Calculated properties

Q: What does r2SCAN+rVV10 give for the band of the Si-H stretch of SiH2 bonded to two Si (2 modes per cell) at the reacting site after the step Si2H6(g) → Si2H5* + H* (at two bonded surface atoms (bare Si and bare Si)) on otherwise H-covered Si(110) (1.3 nm² cell) (remark: not checked against measurements; this method's intensities are noisy on Si and Ge, and weak ones by twofold or more; the product may have lower forms)?
A: The absolute IR intensity A per cell (E-field perpendicular to the surface) is 8.1 km/mol.

Q: What does DFT (PBEsol) give for the band of the rock of CH3 bonded to C (mixed with the skeletal bend at C bonded to three C and N; the 4th highest in wavenumber of 4 such; one mode per cell) at the reacting site after the step O-H* + Mo(NtBu)2(NMe2)2 → O-Mo(NtBu)2(NMe2)* + HNMe2 on (101) surface of α-cristobalite SiO2 with 4.9 Q³ silanols/nm² (cell covering 1.6 square nanometres) (remark: not checked against measurements; the product may have lower forms; less sure, as it couples to atoms that were held; rough, from few k-points)?
A: The in-plane IR intensity per cell (x + y) is 3.3 km/mol.